First-principles data

O-covered Zr(0001) under a strain of +4% by HSE06 (our DFT code, free layers: 2, layers: 6) -> energy of adsorption of oxygen at 1/4 ML surface coverage -6.42 eV, change in surface work function upon adsorption of 1/4 ML -0.34 eV
Rh Σ11(113) with C_i at GB site 1 by PET-MAD (a learned potential) -> segregation energy per defect 0.005 eV, grain boundary energy (GBE) 0.434 J m⁻², excess free volume 0.523 Å
Se-doped a-Ti0.50(Si,Ge)0.50/Si0.5Ge0.5 interface (sample 2, dopant on Si site 1 in layer 1, coordination 3 Ti + 2 Ge + 1 Si) by PET-MAD (a learned potential, unrelaxed) -> E_seg (bulk → site) -1.33 eV
substitutional S on Ge site 3 (1 Ti, 3 Ge and 1 Si neighbors) in plane 2 of the amorphous Ti0.50(Si,Ge)0.50/Si0.5Ge0.5 contact (wide sample 5) by HSE06 with spin–orbit coupling -> E_seg (bulk → site) -1.46 eV, ΔSBH for electrons -0.227 eV
oxygen on a monolayer of Pt on Au(111) at -2% strain by PET-MAD (a learned potential) -> energy of adsorption of oxygen at 1/4 ML surface coverage -2.36 eV, differential adsorption energy of oxygen on going from 1/4 to 1/2 monolayer -1.56 eV, adsorption energy E_ads of the O added between 1/2 and 1 ML -0.271 eV, frequency of the oxygen vibration normal to the surface at 1/4 ML coverage 398 cm^-1
O migration along the Si⁰–Si²⁺–O path at the Si(001)/SiO2 interface (model B, entry 72, Si–Si distance 2.32 Å, Si–O–Si angle 174°) by PET-MAD (a learned potential) -> site energy difference (final site minus initial site) 5.28 eV, migration energy barrier 5.28 eV
Σ3(111) W GB with B inserted in cavity 1 by PET-MAD (a learned potential) -> segregation energy per defect -2.58 eV, grain boundary energy (GBE) -0.0120 J m⁻², excess free volume 0.569 Å
As dopant occupying Si site 2 in layer 2 of an amorphous Ti0.50(Si,Ge)0.50 contact to Si0.5Ge0.5 (2 Ge and 2 Si nearest neighbors, sample 12) by r²SCAN -> volume expansion caused by the dopant 3.70 Å³, residual energy after dopant removal 0.0013 eV, absolute residual volume change after dopant removal 0.23 Å³
Si hopping along C(for Si³⁺)-O-Si⁴⁺ at a Si(001)/SiO2 interface, model A (across 4: Si-O-Si 131°) by PET-MAD (a learned potential) -> formation energy (reference: atom in c-Si) 2.57 eV, site energy difference (final site minus initial site) 1.93 eV
the insertion of CF(OCH3) into H3Ge-PH2 by OrbMol (a learned potential, on PBE0 structures) -> precursor complex binding energy 8.59 kJ/mol, ΔE‡ for insertion 125.58 kJ/mol, E(products) − E(reactants) -117.65 kJ/mol
In for Si in plane 2 (site 4, with 1 Ti and 4 Si as neighbours) at a contact of amorphous Ti0.50Si0.50 on Si, sample 19 by r²SCAN (VASP, relaxed, spin orbit: False) -> E_seg (bulk → site) -1.14 eV, ΔSBH for electrons 0.316 eV, volume expansion caused by the dopant 7.42 Å³
Bi diffusion step along Si³⁺-O-Si⁴⁺ linkage no. 5 (θ(Si-O-Si) = 132°) at the model C (110) Si/SiO2 interface by PET-MAD (a learned potential) -> site energy difference (final site minus initial site) 0.372 eV, migration energy barrier 0.718 eV